Compound  Space group  Method  net magnetic moment μ [μB per atom]
LiRhPtGe  F-43m  r2SCAN meta-GGA  0.00